First-principles data

Q: What does transition-state theory on optB88-vdW//r2SCAN+rVV10 (no better than guessing on published processes) give for the initial uptake of (cyclopentadienyl)tris(dimethylamido)hafnium after the inhibitor trimethoxy(phenyl)silane (100 Pa; a full layer wherever it stays) on clean Cu(111) surface versus an a-SiO₂ surface with 4.1 OH groups per nm² (partial pressure of the precursor: 10 Pa) (remark: r2SCAN+rVV10 missed its lab check on sticking probabilities; first steps on ideal surfaces, not a film's selectivity; one patch of a glass that a learned potential made; the slab has a lower form; this approach missed its lab check on selectivity; uptake on Cu(111) may be too high)?
A: The log10(R_Cu(111)/R_SiO₂) for uptake at 150 °C is -0.1, the log10(R_Cu(111)/R_SiO₂) for uptake at 250 °C is 11.5 and the log10(R_Cu(111)/R_SiO₂) for uptake at 350 °C is 10.3.